1. Si(100)-(2×1), with one OH and one H on each dimer, and every OH on the same side of the row versus methylated amorphous SiO2 (a model of SiOCH), with 2.8 Si-CH3 and 1.4 OH per nm², initial uptake of tricarbonyl(2,3-dimethylbutadiene)ruthenium with no inhibitor, P_prec = 10 Pa: transition-state theory on ωB97M-V//r2SCAN+rVV10 (no better than guessing on published processes) (remark: r2SCAN+rVV10 missed its lab check on sticking probabilities; first steps on ideal surfaces, not a film's selectivity; one patch of a glass that a learned potential made; the limits are for a further step that takes 1 s or no time; the slab may have a lower form; this approach missed its lab check on selectivity; uptake on SiOCH may be too low) lower limit of log10 of the uptake rate on hydroxylated Si over that on SiOCH (250 °C) -2.9, lower limit of log10 of the uptake rate on hydroxylated Si over that on SiOCH (350 °C) -2.2, upper limit of log10 of the uptake rate on hydroxylated Si over that on SiOCH (250 °C) -1.3, upper limit of log10 of the uptake rate on hydroxylated Si over that on SiOCH (350 °C) 0.6